Within rev-vdW-DF2, the reaction MoBr* → Mo* + Br* on Si-terminated tetragonal MoSi2(112) precovered with 7.3 Si per nm² (periodic surface cell of 1.24 square nanometres) (remark: this method puts whole depositions too far uphill; the surface itself rearranges; the layer rearranges into a lower form than its reference; the search may have missed a lower arrangement of the layer) is found to have a reaction energy with each species adsorbed separately of 0.10 eV.
Within PBE0-D3(BJ)//ωB97X-D3(BJ), the gas-phase dissociative ionization e⁻ + HNO3 → HONO + O⁺ + 2 e⁻ (parent molecule: nitric acid) is found to have an Eth (thermochemical, 0 K) of 17.18 eV.
Within rev-vdW-DF2, OH on Se's site in free-standing monolayer GaSe (remark: such values missed their lab check) is found to have a (+1/0) thermodynamic transition level above the valence band edge of 1.27 eV, a (+1/0) thermodynamic transition level below the conduction band edge of 0.59 eV, a CTL (+1/0) w.r.t. vacuum of -4.74 eV, a (0/−1) thermodynamic transition level above the valence band edge of 1.49 eV, a (0/−1) thermodynamic transition level below the conduction band edge of 0.37 eV and a CTL (0/-1) w.r.t. vacuum of -4.53 eV.
the gas-phase reaction MoO2Cl2(thf) → MoO2Cl2 + THF (thf: tetrahydrofuran) was studied in CCSD(T)//PBE0-D3(BJ), where its bond dissociation enthalpy (BDE) at 298 K equals 59.5 kJ mol⁻¹.
Within r2SCAN + Landauer transport, the asymmetric 45.0° grain boundary (4 -4 1)/(-1 -14 10) (Σ99) in bcc Mo (remark: this method missed its lab check) is found to have a specific resistance (resistance × area) of 0.936 fΩ m², a mean electron reflection probability for incidence from the (4 -4 1) grain of 52.3 %, a mean electron reflection probability for incidence from the (-1 -14 10) grain of 52.8 % and a ballistic Landauer conductance per unit area of 0.5613 ×10¹⁵ S/m².
the gas-phase reaction La(tBu)Cl2 → LaCl2 + tBu was studied in CCSD(T)//PBE0-D3(BJ) (remark: not checked against measurements), where its bond dissociation enthalpy (BDE) at 298 K equals 249.8 kJ mol⁻¹.
Within LAK on r2SCAN geometries, an O atom (bonded to 1 In and 2 Ga at 1.86 to 2.33 Å) in amorphous InGaZnO4 (undefected host, quenched structure no. 8) (remark: such values missed their lab check; a learned potential made the glass) is found to have a ¹⁷O QCC (C_Q) of 5.90 MHz.
Within DFT-LDA, monoclinic (P21/c) ZrO2 with La on 6.25% of the cation sites and compensating vacancies on 1.56% of the O sites, with the dopants filling adjacent cation planes in turn, normal to the polar phase's b axis (stress-free, Zr30La2O63 cell) (remark: not checked against measurements) is found to have a mean optical dielectric constant of 5.28.
Within r2SCAN+rVV10 on rev-vdW-DF2 geometries, an ordered monolayer of the thiol C18H38S (R-SH → RS* + H*, R = octadecyl, H* on a surface anion) on bare rutile SnO2(110) (remark: not checked against measurements; sensitive to the slab's thickness; a small difference, which magnifies errors) is found to have a ΔE per added molecule (2.33 → 3.11 molecules/nm², ΔE < 0 favorable) of -3.1 eV.
Within transition-state theory with Eckart tunneling on r2SCAN-D4//ωB97X-D3(BJ), the gas-phase ligand exchange SiH3N(CH3)2 + Al(CH3)3 → SiH3CH3 + Al(N(CH3)2)(CH3)2 (remark: not checked against measurements; overstated, as the saddle lies below the reactants) is found to have a common logarithm of the high-pressure limiting rate coefficient in cm³ molecule⁻¹ s⁻¹ at 100 °C of -17.2, a common logarithm of the high-pressure limiting rate coefficient in cm³ molecule⁻¹ s⁻¹ at 200 °C of -17.0, a common logarithm of the high-pressure limiting rate coefficient in cm³ molecule⁻¹ s⁻¹ at 300 °C of -16.8 and a common logarithm of the high-pressure limiting rate coefficient in cm³ molecule⁻¹ s⁻¹ at 400 °C of -16.6.
Within DFT (PBEsol), polar orthorhombic (Pca21) HfO2 with Sm on 18.8% of the cation sites and compensating vacancies on 4.69% of the O sites (stress-free, one quasi-random Hf26Sm6O61 cell, single domain, axis 1 the long one and 3 along the polarization as counted from fluorite) (remark: not checked against measurements; the polar phase is strongly distorted) is found to have a stiffness tensor element c44 of 74 GPa, a stiffness tensor element c55 of 62 GPa and a stiffness tensor element c66 of 76 GPa.
A Ga atom (neighbours O at 1.90, 1.92, 1.93 and 2.06 Å; nearest metal Ga at 2.79 Å; 1.58 Å from the defect) at an O vacancy (charge +1; the missing O was bonded to 1 In and 2 Ga; nearest metals Ga at 1.6 Å, Ga at 1.7 Å, In at 2.6 Å, Ga at 3.3 Å and In at 3.7 Å) in amorphous In-Ga oxide (In:Ga = 1:5) was studied in r2SCAN meta-GGA (remark: a learned potential made the glass; this form is never the stable one in HSE06), where its s-channel spin population in the atom's projector augmented-wave sphere equals 0.038 electrons, its p-orbital spin population in the atom's PAW sphere equals 0.036 electrons and its d spin density integrated over the atom's PAW sphere equals 0.008 electrons.
A Ga atom (bonded to 4 O; 2.52 Å from the defect) at an O vacancy (charge +2; the missing O was bonded to 1 In and 2 Ga; nearest metals In at 2.1 Å, Ga at 2.3 Å, Ga at 2.5 Å, Ga at 2.6 Å and Ga at 3.5 Å) in amorphous indium gallium zinc oxide with an atomic ratio of In:Ga:Zn = 2:3:1 was studied in HSE06 on r2SCAN geometries (remark: such values missed their lab check; a learned potential made the glass), where its ⁷¹Ga quadrupole coupling constant (C_Q) equals 26.9 MHz.
Within DFT (PBEsol), an ordered substitutional alloy with Be occupying 1/8 of the Al sites in AlN (P63mc) (wurtzite phase, neutral Al7BeN8 cell with P3m1 symmetry) is found to have an average cell edge a reduced to the host unit cell of 3.097 Å and an average lattice constant ⟨c⟩ in terms of the host cell of 4.901 Å.
Within harmonic transition-state theory on RPBE//rev-vdW-DF2, loss of one Cl atom from adsorbed SiClF to the surface, forming SiF* and Cl*, on Si-terminated WSi2(112) in the tetragonal phase (remark: the surface itself rearranges) is found to have a log10 of the reverse rate constant in s⁻¹ at 300 °C, per site at unit coverages of 7.3.
the fcc Cu(111) / 11 atomic planes of Ta-terminated WC-type TaN(0001) / fcc Cu(111) junction (written from the bottom layer up, lattice-matched with 4:3:4 surface cells, strains up to 0.4%, close-packed rows misoriented by 30° at the lower interface and 30° at the upper, upper lead in the same crystal orientation as the lower) was studied in PBEsol + Landauer transport (remark: the same calculation in r2SCAN missed its lab check on sharp joins of pure metals; an idealized interface; tunneling, so only an order of magnitude), where its specific resistance (resistance × area) equals 1290 fΩ m², its mean electron reflection probability equals 99.9 % and its ballistic Landauer conductance per unit area equals 0.0007755 ×10¹⁵ S/m².